First-principles data

Q: What does LDA give for tetragonal ScPd2Cu in #139?
A: The density of states within about 0.2 eV of the Fermi level is 0.316 states/eV per atom and the mean Fermi velocity is 6.448 10⁵ m/s.

Q: What does N12 give for MnNi2Ga3 in P4/mmm?
A: The density of states within about 0.2 eV of the Fermi level is 0.485 states/eV per atom, the spin polarisation near the Fermi level is -6.39 % and the largest spin moment on one atom is 2.368 μB.

Task: estimate the r2SCAN result for a (11-20)-oriented surface of rhombohedral CaMgAu2 in #166 (7.0 Å thick).
Answer: density of states within about 0.2 eV of the Fermi level 0.384 states/eV per atom

Q: What does r2SCAN+rVV10 give for a (001)-oriented surface of orthorhombic Ta6W5Al in #71 (13.6 Å thick)?
A: The density of states within about 0.2 eV of the Fermi level is 0.696 states/eV per atom.

Q: What does r2SCAN give for a (100)-oriented surface of orthorhombic Sc5BiSe4 in #71 (7.8 Å thick)?
A: The density of states within about 0.2 eV of the Fermi level is 0.558 states/eV per atom.

Q: What does HSEsol give for the (0001) surface of Ni3Au2In2 in R-3m (13.3 Å film)?
A: The density of states within about 0.2 eV of the Fermi level is 0.370 states/eV per atom.

Task: estimate the LDA result for a (110)-oriented slab of LaYAgCu (approximately 8 Å thick, with Cd on the outermost Ag sites) (remark: doubtful).
Answer: density of states within about 0.2 eV of the Fermi level 1.058 states/eV per atom

Task: estimate the HSE06 result for a (110)-oriented surface of orthorhombic BaGa2Ge2 in #63 (12.2 Å thick).
Answer: density of states within about 0.2 eV of the Fermi level 0.190 states/eV per atom

Task: estimate the LDA result for a (100)-oriented surface of D023 zirconium trialuminide (8.0 Å thick) (remark: doubtful).
Answer: density of states within about 0.2 eV of the Fermi level 0.511 states/eV per atom

Q: What does r2SCAN+SOC give for a (001)-oriented surface of cubic SrPdP in #198 (9.5 Å thick)?
A: The density of states within about 0.2 eV of the Fermi level is 0.419 states/eV per atom.

Q: What does HSE06 give for a (001) film of Ta3Mo (about 11 Å thick ({332} on the underlying cubic axes), with W for the outermost Ta)?
A: The density of states within about 0.2 eV of the Fermi level is 0.582 states/eV per atom.

Task: estimate the HSE06 result for a (100)-oriented slab of Sc2Pt2Ga (film thickness ~8 Å, plane indexed on the ordered lattice).
Answer: density of states within about 0.2 eV of the Fermi level 0.523 states/eV per atom

Q: What does LDA give for a (100)-oriented surface of tetragonal BaZn3Ga in #107 (6.7 Å thick) (remark: doubtful)?
A: The density of states within about 0.2 eV of the Fermi level is 0.669 states/eV per atom.

Q: What does LDA give for a (110)-oriented surface of tetragonal TiRuPtAl in #99 (11.1 Å thick)?
A: The density of states within about 0.2 eV of the Fermi level is 0.396 states/eV per atom.

Q: What does LDA give for a (100)-oriented surface of tetragonal CaNiPN in #129 (9.0 Å thick)?
A: The density of states within about 0.2 eV of the Fermi level is 0.440 states/eV per atom.

Q: What does PBEsol give for a (001)-oriented surface of tetragonal Ni5Cu4 in #139 (5.2 Å thick)?
A: The density of states within about 0.2 eV of the Fermi level is 1.346 states/eV per atom, the spin polarisation near the Fermi level is -67.94 % and the largest spin moment on one atom is 0.726 μB.

Task: estimate the r2SCAN result for a (010)-oriented surface of orthorhombic HfNb11 in #65 (13.9 Å thick).
Answer: density of states within about 0.2 eV of the Fermi level 1.318 states/eV per atom

Task: estimate the HSE06 result for the (10-10) surface of CaIr2RhAl4 in R-3m (6.1 Å film).
Answer: density of states within about 0.2 eV of the Fermi level 0.290 states/eV per atom

Task: estimate the HSE06 result for a (010)-oriented surface of monoclinic Sc2Ni2Si in #15 (5.0 Å thick).
Answer: density of states within about 0.2 eV of the Fermi level 0.502 states/eV per atom

Task: estimate the HSE06 result for a (110)-oriented surface of tetragonal Hf5Ru4Ni in #123 (4.5 Å thick) (remark: doubtful).
Answer: density of states within about 0.2 eV of the Fermi level 0.480 states/eV per atom

Task: estimate the r2SCAN result for a (001)-oriented surface of tetragonal FePt2 in #141 (17.2 Å thick).
Answer: density of states within about 0.2 eV of the Fermi level 0.704 states/eV per atom, spin polarisation near the Fermi level -38.49 % and largest spin moment on one atom 3.603 μB

Task: estimate the HSE06 result for tetragonal CrPt5 in #123.
Answer: density of states within about 0.2 eV of the Fermi level 0.670 states/eV per atom, spin polarisation near the Fermi level 48.21 % and largest spin moment on one atom 3.100 μB

Q: What does rVV10 give for a 2D slab of monoclinic ordered ZrS0.5SeTe0.5 in #8 (1-layer-thick film)?
A: The density of states within about 0.2 eV of the Fermi level is 0.136 states/eV per atom.

Task: estimate the HSE06 result for a (100)-oriented surface of orthorhombic ordered Hf0.5Ti0.5NbO4 in #35 (10.1 Å thick).
Answer: density of states within about 0.2 eV of the Fermi level 0.107 states/eV per atom, spin polarisation near the Fermi level 79.78 % and largest spin moment on one atom 0.689 μB

Task: estimate the HSE06 result for a (100)-oriented surface of tetragonal Sc5Bi4Se in #139 (8.3 Å thick).
Answer: density of states within about 0.2 eV of the Fermi level 0.327 states/eV per atom

Task: estimate the HSE06 result for a (100)-oriented surface of tetragonal BaPtGe3 in #107 (4.6 Å thick).
Answer: density of states within about 0.2 eV of the Fermi level 0.523 states/eV per atom

Task: estimate the HSE06 result for a (110)-oriented surface of monoclinic Nb2Mo2CN3 in #10 (5.1 Å thick).
Answer: density of states within about 0.2 eV of the Fermi level 0.420 states/eV per atom

Q: What does PBEsol give for a (11-20)-oriented surface of trigonal NaLiCuF6 in #149 (7.5 Å thick) (remark: doubtful: this method may have relaxed the cell to another structure than the given one)?
A: The density of states within about 0.2 eV of the Fermi level is 0.521 states/eV per atom, the spin polarisation near the Fermi level is -53.10 % and the largest spin moment on one atom is 0.563 μB.

Task: estimate the HISS result for a (311)-oriented surface of cubic TaW in #227 (3.9 Å thick).
Answer: density of states within about 0.2 eV of the Fermi level 0.862 states/eV per atom

Q: What does vdW-DF-cx give for rhombohedral Pd2AuSn4 in #166?
A: The density of states within about 0.2 eV of the Fermi level is 0.348 states/eV per atom.

Q: What does PBEsol give for a (001)-oriented surface of orthorhombic Ca2Ni in #63 (6.0 Å thick)?
A: The density of states within about 0.2 eV of the Fermi level is 0.667 states/eV per atom.

Q: What does mBEEF give for a (10-11)-oriented slab of MgPd6Ga8 (film thickness ~12 Å, plane indexed on the ordered lattice)?
A: The density of states within about 0.2 eV of the Fermi level is 0.287 states/eV per atom.